[rev-vdW-DF2] NaCl·H2O (Pmma, No. 51): ΔHf = -1.40 eV/atom
[r2SCAN] LaMn2Si2 (I4/mmm, No. 139): ΔHf = -0.63 eV/atom
[r2SCAN] galena (PbS) (Fm-3m, No. 225): ΔHf = -0.67 eV/atom; vs observed: formation enthalpy -100.4 kJ/mol (298 K)
[r2SCAN] As2InK2Li (Cmce, No. 64): ΔHf = -0.73 eV/atom
[r2SCAN+rVV10] C2LaLiO6 (C2/c, No. 15): ΔHf = -2.38 eV/atom
[r2SCAN] Y3Se2S2 (C2/m): ΔHf = -2.29 eV/atom
[r2SCAN] MgS3Y2 (P-3m1, No. 164): ΔHf = -2.03 eV/atom
[r2SCANh] O3SrZn2 (Immm, No. 71): ΔHf = -2.08 eV/atom
[r2SCAN+U+rVV10] brown phase BaCuNd2O5: ΔHf = -2.96 eV/atom
[r2SCAN] O3TiTl2 (Pnma, No. 62): ΔHf = -2.08 eV/atom
[r2SCAN] Al2CO (R-3m, No. 166): ΔHf = -1.42 eV/atom
[r2SCAN+rVV10] GeMg2S4 (Pnma, No. 62): ΔHf = -1.18 eV/atom
[r2SCAN+rVV10] BiLa2O2 (I4/mmm, No. 139): ΔHf = -2.96 eV/atom
[r2SCAN] HoTl (Pm-3m): ΔHf = -0.43 eV/atom
[HSEsol] Al4SbAs3 (P-43m): ΔHf = -0.49 eV/atom
[r2SCAN] La2PtZn (P21/m, No. 11): ΔHf = -0.80 eV/atom